Calculated properties

[r2SCAN] tetragonal Ti2NbHg (P4/mmm, #123): atomic volume = 18.1 A^3/atom
[Slack's formula on r2SCAN's elastic constants] orthorhombic Ca2ZnTe2S (Cmc21, #36): Slack-model lattice thermal conductivity κL at 300 K = 3.8 W m⁻¹ K⁻¹